DFT results

## ordered Cs0.5Rb0.5Se (P-62m, no. 189)
r2SCAN+rVV10 shifted to the HSE06 gap results
real part of the refractive index at 589 nm with the electric field perpendicular to c: 1.87
refractive index at 589 nm for light polarized along c: 2.16

## Ag6Si2O7 (C2/m)
r²SCAN results
average net Bader charge per Ag atom: 0.61 e
average net Bader charge per Si atom: 3.31 e
average net Bader charge per O atom: -1.47 e

## GaNiFe (P3m1, no. 156)
r²SCAN results
remark: metallic, and in good metals electrons carry most of the heat
K/μ: 2.35
speed of sound (longitudinal): 5.58 km/s
transverse acoustic velocity: 2.91 km/s
average sound velocity: 3.26 km/s
Debye temperature: 425 K
amorphous limit of the lattice thermal conductivity: 1.2 W/m·K

## Ni6O7 (P-1, no. 2)
r2SCAN+U results
hole mass 5° off [1−10]: 2.4 m₀
hole mass 4° off [110]: 5.7 m₀